Task: estimate the HSE06 hybrid DFT result for O vacancy in the vicinity of the a-InGa3Zn2O8/a-Al2O3 interface (distance to interface 1 = 3.2 Å, in a-Al2O3, Al coordination number 4) (remark: one site in one model; one charge is only metastable; a lower structure may be missing; this method missed its lab check).
Answer: E(+2/+1) − EV, with EV of amorphous InGa3Zn2O8 4.27 eV, trap level (+2/+1) below EC of a-InGa3Zn2O8 -1.41 eV, E(+2/+1) − EV, with EV of amorphous Al2O3 3.96 eV, trap level (+2/+1) below EC of a-Al2O3 1.48 eV, E(+2/0) − EV, with EV of amorphous InGa3Zn2O8 4.09 eV and trap level (+2/0) below EC of a-InGa3Zn2O8 -1.23 eV